Q: What does DFT-r2SCAN give for the (Ta_Zr + Mg_Zr) complex in baddeleyite (O2Zr) (charge -1, atom: Mg with 7 O at 2.01 to 2.61 Å, part of the defect)?
A: The ground-state Bader charge of Mg is 1.71 e.

Q: What does DFT-r2SCAN give for Mg diffusing by the vacancy mechanism in AlSc in Pm-3m (on Al's site, paired with a vacancy of Al)?
A: The Bader atomic charge of magnesium in the transition-state configuration is 1.06 e, the μ(Mg) at the transition state is 0 μB, the defect relaxation volume in the saddle-point configuration is 15.0 Å3, the shortest Mg-Sc interatomic distance at the saddle point is 2.94 Å and the shortest Mg-Al interatomic distance at the saddle point is 3.15 Å.

Task: estimate the r2SCAN on r2SCAN+rVV10 geometries result for a surface Mg atom (bonded to 3 O, and to Cl of the adsorbate; 0.4 Å above the adsorbate-free surface's top heavy atom) beside the adsorbed product of the step TiCl4 → TiCl3* + Cl* on clean (100)-oriented MgO surface (coverage 0.71 per nm²) (remark: the product may have lower forms).
Answer: ground-state Bader charge of Mg 1.67 e and q_Bader(Mg) with the core hole (hole charge included) 2.21 e

Q: What does DFT-r2SCAN give for one additional Mg atom in an amorphous borosilicate network with four B atoms per 15 Si atoms (charge 0, mean over cells' lowest sites) (remark: the glass is a bond-switching model)?
A: The net atomic charge of Mg from Bader analysis is 1.77 e and the total magnetisation is 0.0 μB.